Within r2SCAN ΔSCF on r2SCAN+rVV10 geometries, a surface Hf atom (bonded to 6 O, and to N of the adsorbate; 1.8 Å below the adsorbate-free surface's top heavy atom) beside the adsorbed product of the step O-Hf(NMe2)3* → O-HfH(NMe2)2* + MeN=CH2 (earlier: Hf(NMe2)4 binds at O-H and loses NMe2 as HNMe2) on hydroxylated monoclinic HfO2(-111), with 2.3 terminal OH and 2.3 bridging OH per nm² (coverage 0.76 per nm²) (remark: its lab check passed, but had no case like this; its calibration, in a metal, may not carry over; the product may have lower forms; less sure for a transition metal in a compound) is found to have an E_B(Hf 4f7/2) (adsorbate-free surface E_vac = 0, calibrated to one experimental line) of 21.32 eV.